{"compound": "SrLaMgRuO6", "space_group": "No. 7", "method": "r2SCAN", "bulk modulus B0 [GPa]": 149}
{"compound": "VMnGa5", "space_group": "No. 65", "method": "r2SCAN", "net spin moment [μ_B/atom]": 0.42}